When a neutral missing S atom (VS) (site 3 of 3) in ordered In₀.₈₇₅Ga₀.₁₂₅Se₀.₆₂₅S₀.₃₇₅ (No. 156) (pure-element reservoirs, 48-atom supercell) is calculated with r2SCAN+rVV10, the formation energy is 2.84 eV.

When Pb on the Sb site (PbSb) in lanthanum iridium antimonide La₅Ir₂Sb (No. 69) (substitution level 1/4) is calculated with r2SCAN, the DOS near EF (about ±0.4 eV) is 0.875 states/eV per atom.

When the scandium cobalt antimonide Sc₄CoSb (No. 15) is calculated with SCAN+rVV10 (remark: doubtful: it includes the strain energy of another functional's geometry), the E_f is -0.52 eV per atom.

We ran Stillinger-Weber (force field) on Hg4SeSTe2 (C2) and found that its average volume per atom is 29.9 A^3/atom.

When the (110) surface of HfZr4Zn (P4/mmm) (6.6 Å film) is calculated with r2SCAN, the average nearest-neighbor distance is 2.929 Å, the film thickness t from the outermost nuclear positions is 4.819 Å and the shortest interatomic distance d_min is 2.791 Å.

When Zr on the Mg site (ZrMg) in hexagonal MgB₂ (substitution level 1/24) is calculated with AM05, the DOS near EF (about ±0.4 eV) is 0.217 states/eV per atom.

We ran PET-OMat-S (machine-learned potential) on the (1 0 0) facet of WCo₂Ni intermetallic (No. 139) (film thickness 3.6 Å) and found that its surface formation energy is 2.90 J m-2.

We ran SevenNet-0 (machine-learned potential) on the (1 1 0) facet of FeRhCoGa intermetallic (No. 216) (film thickness 6.2 Å) and found that its surface formation energy is 1.79 J m-2.